- double perovskite Ba₂MnWO₆ (#225): r²SCAN+U with independent particles and r²SCAN+U's gap, at long wavelengths zero-frequency birefringence at the independent-particle level 0.000, long-wavelength refractive index (IPA) 2.22
- chalcopyrite CuGaS₂ (#122): r²SCAN+rVV10 with independent particles and HSE06's gap, at long wavelengths zero-frequency birefringence at the independent-particle level 0.015, long-wavelength refractive index (IPA) 2.58 [lab value: size of the birefringence = 0.0057 (ne < no), refractive index = 2.67 (chalcopyrite)]